Computed values

| formula | system | theory | remark | segregation energy from a substitutional site in bulk Mo (negative if bound) [eV] |
|---|---|---|---|---|
| Ni at the Σ13 (431)[-111] symmetric tilt grain boundary in bcc Mo | substituting for Mo 1.7 Å from the boundary plane, one solute atom per 1.01 nm² | DFT (r2SCAN) | this method missed its lab check | -0.58 |